r2SCAN+rVV10 run on Im-3m Nb(110) on P63/mmc BN(0001) finished: shortest nearest-neighbour distance across the interface = 2.31 angstrom, interface dipole = 1.43 eV
r2SCAN with HSE06 band edges run on crystalline Ru/HfO2 interface, interfacial oxygen 7 nm⁻² (remark: a learned potential made the glass; doubtful) finished: p-SBH = 2.419 eV
r2SCAN+rVV10 run on orthorhombic Ir2Si (100) on tetragonal AlInP2 (100) [zincblende (110)] finished: shortest nearest-neighbour distance across the interface = 2.29 angstrom, interface dipole = -0.36 eV
hybrid DFT (HSE06) run on Sb in place of Si at the interface of C49-TiSi2(010) on Si(001), 1.69×10¹⁴ per cm² (remark: the contact is strongly strained; a lone dopant may differ; an idealized interface; the same calculation in r2SCAN failed its lab check) finished: E(Si site, interior of Si) − E(main interface site) = 1.15 eV, energy for Si-site substitution in the third atomic layer of Si with respect to the main interfacial site = 0.57 eV, ΔE (Si-substitutional, 1st atomic layer of C49-TiSi2, vs. main interface site) = 0.00 eV, site energy of the impurity at a bulk Si lattice site in C49-TiSi2 with respect to the main interface site = 1.99 eV